Simulation summary

[r2SCAN+rVV10] Mg₂Zn₅Al₂O₁₄H₁₄Br₄Cl₂F₄ (P1̄, #2): shear modulus = 13 GPa, Young's modulus = 34 GPa
[r2SCAN+rVV10] NiPtS₂Br₂ (P3̄m1, #164): free path beyond which half of the heat is carried at 300 K by the Boltzmann equation in r2SCAN = 121.9 nm, share of the heat-carrying phonons' scattering that is by four-phonon collisions at 300 K by the Boltzmann equation in r2SCAN = 6.3 %
[r²SCAN] Mg₃Zr₉C₂N₁₀ (P3̄m1, #164): bulk modulus = 237 GPa
[the bands' velocities (r2SCAN, with PBEsol's spin-orbit correction)] Y₄Sb₃Te₅ (P4̄2m, #111): plasma energy in r2SCAN, with any correction for spin-orbit coupling = 4.15 eV